Computed values

crystal	symmetry	case	theory	remark	result
K$_{2}$SrZn$_{2}$Se$_{2}$S$_{2}$	Cm	-	SevenNet-0+D3(BJ) (machine-learned potential)	-	volume per atom 25.9 Å3/atom
Ba$_{3}$UAgS$_{6}$	R$\bar{3}$c	Cd-on-Ag substitution, on 1 of 4 sublattice sites	DFT-PBEsol	-	calculated largest gap near E$_{F}$ 0.989 eV; calculated highest occupied to lowest unoccupied eigenvalue gap 0.000 eV
Cu$_{3}$AgZn$_{2}$Si$_{2}$Te$_{8}$	C2	-	DFT-r2SCAN	doubtful: it includes the strain energy of another functional's geometry	enthalpy of formation -0.22 eV atom⁻¹
Fr$_{2}$HgF$_{2}$Cl$_{2}$	I4/mmm	(100)-oriented surface, film thickness 7.4 Å	HISS	-	calculated minimum direct band gap 4.692 eV
Y4Si3GeO14	P21	-	SevenNet-0+D3(BJ) (machine-learned potential)	-	bulk modulus B$_{0}$ 144 GPa
Fe$_{5}$B$_{2}$Si	I4/mcm	Al-on-B substitution, on 1 of 8 sublattice sites	DFT-r2SCAN	doubtful	total spin moment m$_{s}$ of the cell 45.25 μB
BiGaO3	R-3	(11-20) surface, 10.3 Å film	DFT-r2SCAN	-	electron affinity 3.02 eV
SrZr$_{2}$Pt$_{2}$	I4/mmm	neutral Pt interstitial, cell size N$_{atoms}$ = 25	DFT (LDA)	-	DOS near E$_{F}$ (about ±0.4 eV) 0.586 states/eV per atom
HfNb$_{3}$WC$_{5}$	R3m	neutral C vacancy (site 4 of 5), 40-atom supercell, elemental reference states	DFT-HSE06	doubtful: it includes the strain energy of another functional's geometry	ΔE$_{f}$ -0.43 eV
Ti$_{5}$Pd	P4/mmm	neutral Ti-on-Pd antisite, cell size N$_{atoms}$ = 24	r2SCAN+SOC	-	DOS near E$_{F}$ (about ±0.4 eV) 1.409 states/eV per atom
Ru4IrNiAl6	No. 99	V(Al)⁰ center (site 5 of 6), 48 atoms per supercell	DFT-r2SCAN	-	mean radial shift ⟨Δr⟩ of the defect's first neighbours (negative if inward) -0.034 Å; max. displacement of host atoms 0.097 Å
Cu$_{2}$HgGeSe$_{2}$Te$_{2}$	C2	-	r2SCAN+SOC	-	DOS near E$_{F}$ (about ±0.4 eV) 0.097 states/eV per atom
SnPt$_{3}$SSe$_{7}$	P3m1	neutral interstitial O, cell size N$_{atoms}$ = 48	rVV10	-	DOS near E$_{F}$ (about ±0.4 eV) 0.220 states/eV per atom
A15 V$_{3}$Sn	Pm$\bar{3}$n	Rh-on-Sn substitution, on 1 of 8 sublattice sites	DFT-HSE06	-	DOS near E$_{F}$ (about ±0.4 eV) 0.822 states/eV per atom
gamma-gallium(II) selenide	R3m	Mg-on-Ga substitution (site 1 of 2), on 1 of 14 sublattice sites	r2SCAN+D3(BJ)	-	energy of substitution 0.07 eV
Mo4S5Se3	P3m1	Sb substituting for S (site 1 of 5), 6.67% Sb	MS1	doubtful	total spin moment m$_{s}$ of the cell 0.430 μB; largest local spin magnetic moment μ$_{spin}$ 0.071 μB